{"formula": "ZnO", "sg": "F-43m", "case": "(110) surface, 9.7 Å film", "xc": "r²SCAN", "specific surface energy [J m⁻²]": 1.16}
{"formula": "alpha-SiZr (100) surface", "case": "10.4 Å thin film", "xc": "PET-MAD-S 1.6 (machine-learned potential)", "specific surface energy [J m⁻²]": 2.55}
{"formula": "Al₂As₃GaIn₃P₃ (010) surface", "sg": "Cm, #8", "case": "6.1 Å thin film", "xc": "PET-OMAD-S (machine-learned potential)", "specific surface energy [J m⁻²]": 0.77}
{"formula": "CdMnZnTe3", "sg": "Imm2", "case": "(010) surface, 4.4 Å film", "xc": "DFT-LDA", "remark": "doubtful: it includes the strain energy of another functional's geometry", "specific surface energy [J m⁻²]": 0.42}
{"formula": "AsF₆Rb (112̄0) surface", "sg": "R3̄, #148", "case": "7.6 Å thin film", "xc": "r²SCAN", "specific surface energy [J m⁻²]": 0.12}
{"formula": "ReSTe (001) surface", "sg": "F4̄3m, #216", "case": "5.1 Å thin film", "xc": "PET-OMAD-S (machine-learned potential)", "specific surface energy [J m⁻²]": 0.60}
{"formula": "AlKMo₂O₈ (101̄0) surface", "sg": "P3̄m1, #164", "case": "4.9 Å thin film", "xc": "r²SCAN", "specific surface energy [J m⁻²]": 2.25}
{"formula": "GaS₈V₄ (001) surface", "sg": "F4̄3m, #216", "case": "4.9 Å thin film", "xc": "GGA-PBEsol", "remark": "doubtful: it includes the strain energy of another functional's geometry", "specific surface energy [J m⁻²]": 0.52}